Q: What does LDA give for SbAsTe3 (Pm) (Pm order with 67% unlike pairs) (remark: doubtful: it includes the strain energy of another functional's geometry)?
A: The energy relative to the P21/m order is 7.768 meV/atom.